| Crystal | Space group | System | Method | log₁₀ of the silver tracer diffusion coefficient D* (or its upper limit) in the pristine crystal at 600 K, from MD with a universal interatomic potential [cm²/s] | Activation energy for Ag diffusion in the perfect crystal from MD with a universal potential [eV] |
|---|---|---|---|---|---|
| Nb₄Ag₃S₈ | P6₃mc, No. 186 | element: Ag, temperature: 600, vacancies: 0 | PET-MAD, by classical dynamics | -4.95 | 0.20 |